First-principles data

TiNb2S4 (space group C2/m, no. 12)
functional: DFT-r2SCAN
Ti 3d partial density of states at the Fermi level per eV per Ti atom: 1.10
Nb 4d partial density of states at the Fermi level per eV per Nb atom: 0.40
S 3p partial density of states at the Fermi level per eV per S atom: 0.063

La5GaTe4 (space group I4/m, no. 87)
functional: r2SCAN+rVV10
ratio of absorption cross-section to particle volume for a small sphere suspended in water at wavelengths of 400 to 700 nm: 17 μm²/μm³
ratio of absorption cross-section to particle volume for a small sphere suspended in water at wavelengths of 700 to 1350 nm: 12 μm²/μm³

C14H10F6N6 (space group C2/c, no. 15)
functional: r2SCAN+rVV10
cell volume per atom: 10 A^3/atom

C4H14N2O6S2Zn (space group C2/c)
functional: r2SCAN+rVV10
11 component of the elastic stiffness tensor in Voigt notation: 30.4 GPa
12 component of the elastic stiffness tensor in Voigt notation: 21.2 GPa
13 component of the elastic stiffness tensor in Voigt notation: 17.7 GPa
22 component of the elastic stiffness tensor in Voigt notation: 37.1 GPa
23 component of the elastic stiffness tensor in Voigt notation: 27.9 GPa
33 component of the elastic stiffness tensor in Voigt notation: 39.0 GPa

RbAmSe4 (space group P4/nbm, no. 125)
functional: r2SCAN+rVV10
net spin moment: 1.0 μB per atom

Sc2Zn3 (space group Cmcm, no. 63)
functional: DFT-r2SCAN
(ρλ)_max (worst transport axis): 71.0 ×10⁻¹⁶ Ω m²

LiAgCuBr4 (space group Imma, no. 74)
functional: r2SCAN+rVV10
average electron effective mass: 0.77 m0

LaGdO2 (space group R-3m)
functional: DFT-r2SCAN
bulk modulus: 124 GPa

CsAuF4 (cesium tetrafluoroaurate) (space group Immm, no. 71)
functional: DFT-r2SCAN
occupation n_5p per Cs atom: 6.0
DOS-weighted average of E − E_VBM over occupied Cs 5p states: -5.05 eV
occupation n_5d per Au atom: 8.6
DOS-weighted average of E − E_VBM over occupied Au 5d states: -2.70 eV
occupation n_2p per F atom: 5.6
DOS-weighted average of E − E_VBM over occupied F 2p states: -2.59 eV

Ti2FePdCu2Al2 (space group P-4m2)
functional: DFT-r2SCAN
magnitude of e²qQ/h at the Al site: 1.51 MHz
highest nuclear quadrupole resonance frequency of aluminum: 0.443 MHz

Gd2Ge2O7 (gadolinium pyrogermanate) (space group C2/m, no. 12)
functional: DFT-r2SCAN
valence-band hole effective mass at an angle of 26° to a: 1.7 m0
valence-band hole effective mass at an angle of 26° to the reciprocal axis c*: 5.6 m0
hole eff. mass (b direction): 10 m0

BaPdAu (space group P-6m2, no. 187)
functional: DFT-r2SCAN
DOS at E_F with SOC: 0.35 per eV per atom